DFT results

According to r2SCAN, SrMoON2 (P1, triclinic) has a second-order elastic constant C44 of 58.1 GPa, a second-order elastic constant C55 of 54.4 GPa, a second-order elastic constant C66 of 82.7 GPa, a second-order elastic constant C14 of -11.1 GPa, a second-order elastic constant C15 of -0.8 GPa and a second-order elastic constant C16 of 3.5 GPa. According to r²SCAN+rVV10, C6H6N2O3 (P-1) has a second-order elastic constant C11 of 88.7 GPa, a second-order elastic constant C12 of 3.8 GPa, a second-order elastic constant C13 of 4.0 GPa, a second-order elastic constant C22 of 18.3 GPa, a second-order elastic constant C23 of 11.2 GPa and a second-order elastic constant C33 of 37.2 GPa. At the r²SCAN+U level, NiTiO3 (P1, triclinic) shows a second-order elastic constant C24 of -11.4 GPa, a second-order elastic constant C25 of -9.8 GPa, a second-order elastic constant C26 of -7.1 GPa, a second-order elastic constant C34 of 0.8 GPa, a second-order elastic constant C35 of -6.8 GPa and a second-order elastic constant C36 of -8.4 GPa. According to r²SCAN+U, Cu2AlCrO4 (P-3m1, trigonal) has a second-order elastic constant C11 of 266 GPa, a second-order elastic constant C12 of 81.5 GPa, a second-order elastic constant C13 of 118 GPa, a second-order elastic constant C33 of 550 GPa, a second-order elastic constant C44 of 37.1 GPa and a second-order elastic constant C14 of 4.1 GPa. At the r2SCAN level, NiCo4VS8 (R3m, rhombohedral) shows a second-order elastic constant C11 of 223 GPa, a second-order elastic constant C12 of 83.1 GPa, a second-order elastic constant C13 of 76.8 GPa, a second-order elastic constant C33 of 194 GPa, a second-order elastic constant C44 of 61.3 GPa and a second-order elastic constant C14 of 1.8 GPa. According to r2SCAN, Hg2Nb2O7 (Fd-3m, cubic) has a second-order elastic constant C11 of 258 GPa, a second-order elastic constant C12 of 122 GPa and a second-order elastic constant C44 of 79.6 GPa. At the r²SCAN+U level, MgCrV(PO4)2F2 (P-1, triclinic) shows a second-order elastic constant C45 of 5.6 GPa, a second-order elastic constant C46 of -11.6 GPa and a second-order elastic constant C56 of 1.7 GPa. According to r2SCAN, Nb4AlC2 (Cmcm, orthorhombic) has a second-order elastic constant C44 of 97.7 GPa, a second-order elastic constant C55 of 151 GPa and a second-order elastic constant C66 of 176 GPa. At the r2SCAN level, Sr2Ca3Mg3 (Immm, orthorhombic) shows a second-order elastic constant C44 of 8.9 GPa, a second-order elastic constant C55 of 20.0 GPa and a second-order elastic constant C66 of 18.8 GPa. At the r2SCAN level, Sc6Ag5Ga (Cmmm, orthorhombic) shows a second-order elastic constant C44 of 53.1 GPa, a second-order elastic constant C55 of 53.8 GPa and a second-order elastic constant C66 of 23.3 GPa. According to r²SCAN+rVV10, BaGa2Te2Se2 (Cccm, orthorhombic) has a second-order elastic constant C11 of 73.6 GPa, a second-order elastic constant C12 of 16.7 GPa, a second-order elastic constant C13 of 16.3 GPa, a second-order elastic constant C22 of 47.4 GPa, a second-order elastic constant C23 of 15.3 GPa and a second-order elastic constant C33 of 46.0 GPa. According to r2SCAN, Na6ZnF8 (Fm-3m, cubic) has a second-order elastic constant C11 of 97.1 GPa, a second-order elastic constant C12 of 23.9 GPa and a second-order elastic constant C44 of 26.3 GPa. At the r2SCAN level, Fe2RhIr6 (P-1, triclinic) shows a second-order elastic constant C44 of 133 GPa, a second-order elastic constant C55 of 133 GPa, a second-order elastic constant C66 of 160 GPa, a second-order elastic constant C14 of 5.0 GPa, a second-order elastic constant C15 of 8.7 GPa and a second-order elastic constant C16 of -7.6 GPa. At the r²SCAN+rVV10 level, RhGe2Te2Se2 (C2/m, monoclinic) shows a second-order elastic constant C44 of 20.2 GPa, a second-order elastic constant C55 of 21.9 GPa, a second-order elastic constant C66 of 27.2 GPa, a second-order elastic constant C15 of 2.1 GPa, a second-order elastic constant C25 of -9.1 GPa and a second-order elastic constant C35 of -5.7 GPa. At the r2SCAN level, KTbCr2O8 (P212121, orthorhombic) shows a second-order elastic constant C44 of 24.3 GPa, a second-order elastic constant C55 of 19.9 GPa and a second-order elastic constant C66 of 23.5 GPa. At the r2SCAN level, ZrTi2Ni3PdAs4 (Pm) shows a second-order elastic constant C44 of 74.3 GPa, a second-order elastic constant C55 of 57.3 GPa, a second-order elastic constant C66 of 68.7 GPa, a second-order elastic constant C15 of -2.9 GPa, a second-order elastic constant C25 of -3.2 GPa and a second-order elastic constant C35 of -4.0 GPa. At the r2SCAN level, VPd15Sn4 (P4/mmm, tetragonal) shows a second-order elastic constant C11 of 236 GPa, a second-order elastic constant C12 of 136 GPa, a second-order elastic constant C13 of 136 GPa, a second-order elastic constant C33 of 234 GPa, a second-order elastic constant C44 of 78.1 GPa and a second-order elastic constant C66 of 79.6 GPa. At the r2SCAN level, La8Cu3O16 (P1) shows a second-order elastic constant C24 of 4.7 GPa, a second-order elastic constant C25 of 13.2 GPa, a second-order elastic constant C26 of -6.5 GPa, a second-order elastic constant C34 of -1.3 GPa, a second-order elastic constant C35 of -4.1 GPa and a second-order elastic constant C36 of 10.9 GPa. At the r2SCAN level, Pd2AuO4 (I41/a, tetragonal) shows a second-order elastic constant C11 of 249 GPa, a second-order elastic constant C12 of 107 GPa, a second-order elastic constant C13 of 103 GPa, a second-order elastic constant C33 of 229 GPa, a second-order elastic constant C44 of 43.7 GPa and a second-order elastic constant C66 of 71.1 GPa. According to r2SCAN, V2W3Cr2 (R-3m, rhombohedral) has a second-order elastic constant C11 of 365 GPa, a second-order elastic constant C12 of 142 GPa, a second-order elastic constant C13 of 145 GPa, a second-order elastic constant C33 of 280 GPa, a second-order elastic constant C44 of 132 GPa and a second-order elastic constant C14 of -24.0 GPa. According to r2SCAN, La2Nb3Si4 (P21/c, monoclinic) has a second-order elastic constant C44 of 80.0 GPa, a second-order elastic constant C55 of 83.0 GPa, a second-order elastic constant C66 of 88.6 GPa, a second-order elastic constant C15 of -11.9 GPa, a second-order elastic constant C25 of -6.8 GPa and a second-order elastic constant C35 of 2.2 GPa. According to r²SCAN+rVV10, C10H18N8NiO2 (P-1, triclinic) has a second-order elastic constant C24 of 7.3 GPa, a second-order elastic constant C25 of -3.5 GPa, a second-order elastic constant C26 of -4.3 GPa, a second-order elastic constant C34 of -0.8 GPa, a second-order elastic constant C35 of 1.9 GPa and a second-order elastic constant C36 of -0.7 GPa. According to r²SCAN+U+rVV10, CrSbF10 (P21/c) has a second-order elastic constant C46 of 3.4 GPa. At the r²SCAN+rVV10 level, CsErZnSe3 (Cmcm, orthorhombic) shows a second-order elastic constant C11 of 74.3 GPa, a second-order elastic constant C12 of 16.5 GPa, a second-order elastic constant C13 of 12.2 GPa, a second-order elastic constant C22 of 40.0 GPa, a second-order elastic constant C23 of 12.5 GPa and a second-order elastic constant C33 of 90.9 GPa. At the r²SCAN+U level, NiSeO2 (Pm, monoclinic) shows a second-order elastic constant C46 of 6.5 GPa. According to r²SCAN+U, Sr3Mn2O8 (R-3m) has a second-order elastic constant C11 of 131 GPa, a second-order elastic constant C12 of 58.6 GPa, a second-order elastic constant C13 of 64.7 GPa, a second-order elastic constant C33 of 202 GPa, a second-order elastic constant C44 of 38.6 GPa and a second-order elastic constant C14 of -5.5 GPa. According to r²SCAN+rVV10, Sr3Al2Bi4 (C2/c) has a second-order elastic constant C11 of 68.0 GPa, a second-order elastic constant C12 of 18.1 GPa, a second-order elastic constant C13 of 23.5 GPa, a second-order elastic constant C22 of 82.6 GPa, a second-order elastic constant C23 of 17.2 GPa and a second-order elastic constant C33 of 52.5 GPa. At the r²SCAN+rVV10 level, Ba2TiTe4 (P21/m, monoclinic) shows a second-order elastic constant C44 of 13.7 GPa, a second-order elastic constant C55 of 19.3 GPa, a second-order elastic constant C66 of 6.9 GPa, a second-order elastic constant C15 of -12.4 GPa, a second-order elastic constant C25 of -0.4 GPa and a second-order elastic constant C35 of 6.7 GPa. According to r2SCAN, ordered Li2Ge1.5Si0.5O5 (P1, triclinic) has a second-order elastic constant C44 of 34.7 GPa, a second-order elastic constant C55 of 30.0 GPa, a second-order elastic constant C66 of 41.6 GPa, a second-order elastic constant C14 of 0.1 GPa, a second-order elastic constant C15 of -1.4 GPa and a second-order elastic constant C16 of -0.5 GPa. At the r2SCAN level, CaNb2Ir2 (I4/mmm) shows a second-order elastic constant C11 of 243 GPa, a second-order elastic constant C12 of 126 GPa, a second-order elastic constant C13 of 116 GPa, a second-order elastic constant C33 of 217 GPa, a second-order elastic constant C44 of 46.1 GPa and a second-order elastic constant C66 of 68.4 GPa. At the r2SCAN level, VCo4Ga3 (I4/mmm, tetragonal) shows a second-order elastic constant C11 of 335 GPa, a second-order elastic constant C12 of 79.7 GPa, a second-order elastic constant C13 of 151 GPa, a second-order elastic constant C33 of 250 GPa, a second-order elastic constant C44 of 119 GPa and a second-order elastic constant C66 of 65.2 GPa. According to r²SCAN+rVV10, Ba3Rh2Bi4 (C2/m, monoclinic) has a second-order elastic constant C46 of 5.8 GPa.